Fr5HF4 in I4/m, (001) surface, 6.1 Å film
functional: PBEsol
electron affinity: 0.75 eV

HC2N3 in Cmc21, (110) surface, 11.6 Å film
functional: LDA
electron affinity: 3.85 eV